Mo(NH)Br3* → MoNBr3* + H* on the Mo/N-terminated β-Mo2N(001) surface / rev-vdW-DF2 (remark: this method puts whole depositions too far uphill; the program warned about an electronic state) / reaction energy with each species adsorbed separately -0.14 eV
bare Ru(0001), reaction Ru(tmm)(CO)3 → Ru(tmm)(CO)2* + CO* (Ru(tmm)(CO)3 = tricarbonyl(trimethylenemethane)ruthenium) at a full inhibitor layer of ethanol (bound by EtOH → C2H5O* + ½ H2; 5.7 per nm²), less one molecule per cell,, 1.57 nm² cell / optB88-vdW//r²SCAN+rVV10 (remark: not checked against measurements; the inhibitors move aside, over an unknown barrier) / ΔE, separated reactants → adsorbed products -1.30 eV
reaction Ti(CH3CH(CH2)CH3)(N(CH3)2)2Cl* → Ti(N(CH3)2)2Cl* + CH3CH(CH2)CH3* on Al-terminated γ-TiAl(110) / rev-vdW-DF2 (remark: this method puts whole depositions too far uphill) / reaction energy with each species adsorbed separately -0.27 eV
α-cristobalite SiO2(101) slab terminated by 4.9 single Si–OH groups per nm² of surface, etch step (*O)SiF3 + HBr(g) → *OH + SiBrF3(g) (HBr breaking the last Si-O back bond; once the site has reacted with 2 HF), simulation box with 1.63 nm² in-plane area / rev-vdW-DF2//r²SCAN+rVV10 (remark: not checked against measurements) / ΣE(isolated products) − ΣE(isolated reactants) 0.37 eV / E(adsorbed products) − E(separated reactants) 0.02 eV / energy required to desorb the volatile reaction product 0.34 eV
Rh(CH2CHCH2)(CO)2* → Rh(CH2CHCH2)(CO)* + CO* on Si-terminated RhSi(011) (MnP-type, b < a < c) / r²SCAN+rVV10//rev-vdW-DF2 (remark: this method puts whole depositions too far uphill) / reaction energy with each species adsorbed separately -0.16 eV
reaction Mo((CH3)3CN)2* → Mo((CH3)3CN)* + (CH3)3CN* on Si-terminated Mo3Si(110) / rev-vdW-DF2 (remark: this method puts whole depositions too far uphill) / reaction energy with each species adsorbed separately 0.25 eV
elementary step CHCHCHCC* → CHCHCH* + C2* on θ-CuAl2(001) with Al termination / rev-vdW-DF2 (remark: not checked against measurements) / reaction energy with each species adsorbed separately 0.32 eV
Cl atom transfer from adsorbed SiH2Cl to the Si-terminated NbSi2(10-12) surface, leaving SiH2* / rev-vdW-DF2 (remark: not checked against measurements) / reaction energy with each species adsorbed separately -0.53 eV